Crystal & Space group & Method & Volume [Å³/atom] \\
\hline
Pd5GeSb & P4/mmm & DFT-r2SCAN & 16.2 \\